| Crystal | System | Theory | Remark | 0 K thermochemical limit for the reaction [eV] |
|---|---|---|---|---|
| gas-phase ion-pair formation e⁻ + Ni(CO)(PH3) → Ni(PH3)⁻ (as loosely held pieces) + CO⁺ + e⁻ | - | PBE0-D3(BJ)//ωB97X-D3(BJ) | not checked against measurements; the double hybrid and the other functionals disagree | 15.67 |
| the gas-phase dissociative ionization e⁻ + Cr(CO)4(PH3) → Cr(CO)4⁺ + PH3 + 2 e⁻ | - | B2GP-PLYP-D3(BJ)//ωB97X-D3(BJ) | not checked against measurements; a ground state's spin is unsure | 9.57 |
| gas-phase dissociative ionization e⁻ + MgCp(OSiMe3) → MgCp + OSiMe3⁺ (rearranged) + 2 e⁻ | - | ωB97M-V//ωB97X-D3(BJ) | not checked against measurements | 11.00 |
| gas-phase ion-pair formation e⁻ + La(NEtMe)2(OH) → La(NEtMe)(OH)⁺ + NEtMe⁻ + e⁻ | - | r2SCAN-D4//ωB97X-D3(BJ) | not checked against measurements | 7.28 |
| gas-phase ion-pair formation e⁻ + Ta(NMe2) → Ta⁻ + NMe2⁺ (rearranged) + e⁻ | - | PBE0-D3(BJ)//ωB97X-D3(BJ) | not checked against measurements; an atom's spin-orbit lowering may be too small | 9.32 |
| gas-phase dissociative ionization e⁻ + BCl2(dmp) → BCl(dmp)⁺ + Cl + 2 e⁻ | dmp: 3-dimethylaminopropyl | CCSD(T)//ωB97X-D3(BJ) | not checked against measurements | 9.68 |
| gas-phase dissociative ionization e⁻ + Cu(nacnac)(CNMe) → Cu(nacnac) + CNMe⁺ + 2 e⁻ | CNMe: methyl isocyanide, nacnac: N,N'-dimethyl-2,4-pentanediiminato | ωB97M-V//ωB97X-D3(BJ) | not checked against measurements | 12.79 |
| gas-phase DEA channel PH2(NiPr2) + e⁻ → PH2 + NiPr2⁻ | - | CCSD(T)//ωB97X-D3(BJ) | not checked against measurements | 1.90 |
| gas-phase dissociative ionization e⁻ + TiCl3(hfac) → TiCl2(hfac)⁺ + Cl + 2 e⁻ | hfac: hexafluoroacetylacetonato | B2GP-PLYP-D3(BJ)//ωB97X-D3(BJ) | not checked against measurements | 10.88 |
| gas-phase dissociative electron attachment e⁻ + SbCl2(NHtBu) → SbCl2 + NHtBu⁻ | - | ωB97M-V//ωB97X-D3(BJ) | not checked against measurements | 1.96 |
| the gas-phase dissociative ionization e⁻ + SiMe3(NEtMe) → SiMe2(NEtMe) + CH3⁺ + 2 e⁻ | - | CCSD(T)//ωB97X-D3(BJ) | not checked against measurements | 13.66 |
| the gas-phase dissociative ionization e⁻ + Ti(NH2)3(NMe2) → Ti(NH2)3 + NMe2⁺ (rearranged) + 2 e⁻ | - | PBE0-D3(BJ)//ωB97X-D3(BJ) | not checked against measurements | 8.96 |
| gas-phase ion-pair formation e⁻ + Si(OH)(OEt)2 → Si(OH)(OEt)⁺ + OEt⁻ + e⁻ | - | CCSD(T)//ωB97X-D3(BJ) | not checked against measurements | 9.90 |
| gas-phase dissociative electron attachment e⁻ + Se(NH2)(OtBu) → Se(OtBu)⁻ + NH2 | - | ωB97M-V//ωB97X-D3(BJ) | not checked against measurements | 0.77 |
| the gas-phase ion-pair formation e⁻ + Sc(NMe2)2(OH) → Sc(NMe2)2⁺ + OH⁻ + e⁻ | - | CCSD(T)//ωB97X-D3(BJ) | not checked against measurements | 9.25 |
| gas-phase dissociative electron attachment e⁻ + SiMe3(hfac) → SiMe2(hfac) + CH3⁻ | hfac: hexafluoroacetylacetonato | ωB97M-V//ωB97X-D3(BJ) | not checked against measurements | 1.48 |